Simulation summary

DFT-PBE predicts that tetragonal TaWRh6 in #123 has a bulk modulus K of 277 GPa.